Simulation summary

crystal	space group	system	functional	remark	highest-frequency Γ mode without LO–TO splitting [cm^-1]
AgTlO2	R-3m	-	DFT (PBEsol)	without LO-TO splitting	532
Fe2Pd3Ni3	Pm	-	EAM (force field)	without LO-TO splitting	270
SnGeSeTe	Pmmm	-	DFT (PBEsol)	without LO-TO splitting	139
HfRhP	Pnma	-	PET-OMat-S (machine-learned potential)	without LO-TO splitting	363
HgGa2SSe3	P1	-	PET-OMat-S+D3(BJ) (machine-learned potential)	without LO-TO splitting	327
V5Te2	I4/mmm	-	rVV10	without LO-TO splitting	296
V3Hf4Ga	Pmmm	-	r2SCAN meta-GGA	doubtful; without LO-TO splitting	225
LiAuSe	Cmcm	-	DFT (PBEsol)	without LO-TO splitting	372
NaBaVF6	P312	-	DFT-LDA	without LO-TO splitting	553
LiYbMn2P2	P-3m1	-	DFT (PBEsol)	not the ground state; doubtful; without LO-TO splitting	593
cubic CsHgCl3	-	-	DFT-LDA	without LO-TO splitting	257
BaSrPb2S4	P2/m	-	DFT (PBEsol)	without LO-TO splitting	243
CaSrSTe	R3m	-	PET-MAD-S 1.6+D3(BJ) (machine-learned potential)	without LO-TO splitting	228
P4SO6	P21/c	-	HSE06+D3(BJ)	without LO-TO splitting	1015
Mg2Au3Ag4	C2/m	-	SevenNet-0 (machine-learned potential)	without LO-TO splitting	201
Hf2TeOH2Br2	Pm	-	SevenNet-l3i5+D3(BJ) (machine-learned potential)	without LO-TO splitting	1934
W5Se6Te4	P-3m1	-	rVV10	without LO-TO splitting	246
CoCu6	Fmmm	-	MACE-MPA-0 (machine-learned potential)	without LO-TO splitting	239
La2OsIrSi4	Amm2	-	SevenNet-0 (machine-learned potential)	without LO-TO splitting	326
BaAgNaSe2	Cmme	-	HSE12+SOC	without LO-TO splitting	323
Ti4Co3	R-3	-	DFT (PBEsol)	without LO-TO splitting	306
C8H9NSe	P-1	at 1 GPa	HSE06+D3(BJ)	without LO-TO splitting	3261
Sr2RhAl	R3m	-	DFT-LDA	without LO-TO splitting	344
PbHg3Te4	Amm2	-	PET-OMat-S (machine-learned potential)	without LO-TO splitting	115
WAu2Ni2	C2/m	-	MACE-MPA-0 (machine-learned potential)	without LO-TO splitting	195
Hf2CrMoN2	Amm2	-	DFT (PBEsol)	without LO-TO splitting	666
GaAl4BAs6	P3m1	-	GFN1-xTB (tight binding)	without LO-TO splitting	579
Rb2Pb3Te5	C2/m	-	PET-MAD-S 1.6 (machine-learned potential)	without LO-TO splitting	122
Pb3Sn2HgSe6	C2/m	-	HSE06 hybrid DFT	without LO-TO splitting	166
Al3In3P2Bi3Sb	Pmm2	-	PET-OMAD-S (machine-learned potential)	without LO-TO splitting	345
C12H6Se6	C2/c	at 8 GPa	rVV10	without LO-TO splitting	3197
lithium thiogallate	I-42d	-	DFT (PBEsol)	without LO-TO splitting	382